{"formula": "slab model of the tetragonal ZrO2 (001) surface (P42/nmc, free-standing, 6 cation layers)", "case": "top and bottom surfaces each with 1 HCl added per 26 Å², Miller indices of the 3.6 × 3.6 × 5.2 Å cell", "xc": "r²SCAN+rVV10", "remark": "not checked against measurements; the film left that phase as it relaxed, and what it became depends on the search", "average bond length in cation layer 1 from the surface (averaged over both surfaces) [Å]": 2.144, "average bond length in cation layer 2 from the surface (averaged over both surfaces) [Å]": 2.119, "average bond length in cation layer 3 from the surface (averaged over both surfaces) [Å]": 2.124}
{"formula": "self-supporting (110)-cut sheet of orthorhombic HfO2 (polar space group Pmn2_1, No. 31) made up of 5 layers of cations", "case": "Miller indices refer to a 3.4 × 5.1 × 3.8 Å cell, 2 O per 47 Å² cell on each surface replaced by 2 F each", "xc": "r²SCAN+rVV10", "remark": "not checked against measurements", "average bond length in cation layer 1 from the surface (averaged over both surfaces) [Å]": 2.083, "average bond length in cation layer 2 from the surface (averaged over both surfaces) [Å]": 2.129, "average bond length in cation layer 3 from the surface (averaged over both surfaces) [Å]": 2.128}
{"formula": "vacuum-separated Hf0.5Zr0.5O2 (-111) slab containing 5 cation layers and constructed from the monoclinic structure (space group P21/c)", "case": "Hf planes alternating with Zr planes, H2O coverage: 6 per 44 Å² cell on each face", "xc": "r²SCAN+rVV10", "remark": "not checked against measurements; some molecules are loosely bound and turn easily; sensitive to the arrangement of H", "average bond distance in metal layer 1 counting from the face with the higher vacuum energy [Å]": 2.144, "average bond distance in metal layer 2 counting from the face with the higher vacuum energy [Å]": 2.133, "average bond distance in metal layer 3 counting from the face with the higher vacuum energy [Å]": 2.134, "average bond distance in metal layer 4 counting from the face with the higher vacuum energy [Å]": 2.132, "average bond distance in metal layer 5 counting from the face with the higher vacuum energy [Å]": 2.144}